When a tetragonal TaPt(110) slab in P4/mmm, no. 123 (13.8 Å film) is calculated with r2SCAN+SOC, the surface energy is 2.77 J/m².
When an orthorhombic CdZnO2(010) slab in Pna21, no. 33 (10.3 Å film) is calculated with r2SCAN+D3(BJ)-ATM, the surface energy is 1.16 J/m².
When the (110) face of orthorhombic cobalt monoboride (CoB) in Pnma, no. 62 (6.5 Å film) is calculated with DFT-r2SCAN (remark: doubtful: it includes the strain energy of another functional's geometry), the surface energy is 2.90 J/m².
We ran DFT-r2SCAN on a monoclinic Zr2N2O(100) slab in C2/m, no. 12 (9.5 Å film) and found that its surface energy is 1.12 J/m².
When a tetragonal La2Ni4P3(100) slab in I-4m2, no. 119 (7.9 Å film) is calculated with r2SCAN+rVV10, the surface energy is 1.75 J/m².
When a rhombohedral Ti4Ir2Co(10-11) slab in R-3m, no. 166 (10.9 Å film) is calculated with r2SCAN+rVV10 (remark: doubtful: the run may have ended in a false, metastable or unconverged electronic or spin state), the surface energy is 2.60 J/m².
In the lab, InP (F-43m) shows a surface energy of 0.86 J/m² (single crystal, (110) face, indentation bend fracture). We ran DFT-HSE06 on the (100) face of tetragonal indium monophosphide (InP) in P42/mnm, no. 136 (14.3 Å film) and found that its surface energy is 0.45 J/m².
When the (110) surface of PdZn5 in Amm2 (7.0 Å film) is calculated with DFT-HSE06 (remark: doubtful: it includes the strain energy of another functional's geometry), the surface energy is 0.69 J/m².
We ran DFT-PBEsol on the (110) surface of NbPdSi in Pnma (6.5 Å film) and found that its surface energy is 2.49 J/m².
When a trigonal Sc3RhCu2(10-10) slab in P-3m1, no. 164 (3.9 Å film) is calculated with SevenNet-l3i5 (machine-learned potential), the surface energy is 1.09 J/m².
We ran vdW-DF-C09 on a monoclinic YBiO4(010) slab in C2/c, no. 15 (5.5 Å film) (remark: doubtful: it includes the strain energy of another functional's geometry) and found that its surface energy is 1.67 J/m².
When a cubic HfIrCoIn(110) slab in F-43m, no. 216 (6.7 Å film) is calculated with DFT-HSE06 (remark: doubtful: it includes the strain energy of another functional's geometry), the surface energy is 1.96 J/m².
We ran DFT-HSE06 on an orthorhombic Sr3SiCl2(010) slab in Immm, no. 71 (13.2 Å film) and found that its surface energy is 0.17 J/m².
When the (10-11) face of geikielite (magnesium titanium trioxide) (16.7 Å film) is calculated with HISS (remark: doubtful: it includes the strain energy of another functional's geometry), the surface energy is 1.52 J/m².
We ran DFT-r2SCAN on an orthorhombic VPtB(100) slab in Cmcm, no. 63 (9.3 Å film) and found that its surface energy is 2.93 J/m².
When a tetragonal SrCaNb2O6(100) slab in I-42m, no. 121 (11.2 Å film) is calculated with vdW-DF-C09 (remark: doubtful: it includes the strain energy of another functional's geometry), the surface energy is 1.61 J/m².
We ran DFT-r2SCAN on a tetragonal HfZrSn(100) slab in P4/nmm, no. 129 (8.2 Å film) and found that its surface energy is 1.82 J/m².
We ran DFT-HSE06 on the (001) face of monoclinic barium molybdate(VI) (BaMoO4) in P21/m, no. 11 (14.9 Å film) and found that its surface energy is 0.25 J/m².
When a rhombohedral LiLuTe2(11-20) slab in R-3m, no. 166 (10.5 Å film) is calculated with mBEEF (remark: doubtful: it includes the strain energy of another functional's geometry), the surface energy is 0.58 J/m².
We ran rSCAN on a tetragonal Mg2SSe(110) slab in I-42d, no. 122 (10.2 Å film) (remark: doubtful: it includes the strain energy of another functional's geometry) and found that its surface energy is 0.59 J/m².
Experimentally, Al2O3 (phase not stated) has a mean surface energy of 0.905 J/m² (face). We ran PET-MAD-S 1.6+D3(BJ) (machine-learned potential) on the (010) face of monoclinic aluminum(III) oxide (Al2O3) in C2/c, no. 15 (11.5 Å film) and found that its surface energy is 1.98 J/m².
We ran DFT-r2SCAN on a tetragonal Zr3Fe2Rh(101) slab in P4/mmm, no. 123 (12.0 Å film) and found that its surface energy is 2.12 J/m².
We ran DFT-PBEsol on a tetragonal CrAg8(001) slab in I4/mmm, no. 139 (4.1 Å film) and found that its surface energy is 1.20 J/m².
We ran DFT (LDA) on a tetragonal Cu8In(100) slab in I4/mmm, no. 139 (3.9 Å film) (remark: doubtful: it includes the strain energy of another functional's geometry) and found that its surface energy is 2.31 J/m².
We ran PET-OMat-S (machine-learned potential) on a monoclinic Mn2Ag2AlS6(010) slab in C2/m, no. 12 (10.1 Å film) and found that its surface energy is 0.42 J/m².
When the (110) surface of HfZrTi2N4 in P4mm (6.6 Å film) is calculated with DFT-PBEsol, the surface energy is 1.45 J/m².
We ran DFT-HSE06 on a tetragonal Al5P2Sb3(100) slab in I-4m2, no. 119 (4.2 Å film) (remark: doubtful: it includes the strain energy of another functional's geometry) and found that its surface energy is 0.56 J/m².
When the (10-11) surface of Ca4Ag2Ga in R-3m (13.1 Å film) is calculated with r2SCAN+D3(BJ), the surface energy is 0.85 J/m².
We ran HSEsol on the (110) surface of LaYAgZn in F-43m (10.3 Å film) (remark: doubtful: it includes the strain energy of another functional's geometry) and found that its surface energy is 1.00 J/m².
We ran DFT-r2SCAN on a hexagonal PdCu2Sn2(11-20) slab in P-6m2, no. 187 (4.4 Å film) and found that its surface energy is 0.71 J/m².
When the (100) surface of LaYBC2 in I4mm (5.6 Å film) is calculated with BEEF-vdW (remark: doubtful: it includes the strain energy of another functional's geometry), the surface energy is 1.57 J/m².
We ran r2SCAN+rVV10 on a tetragonal MoNiCu2(110) slab in P4mm, no. 99 (5.5 Å film) and found that its surface energy is 2.71 J/m².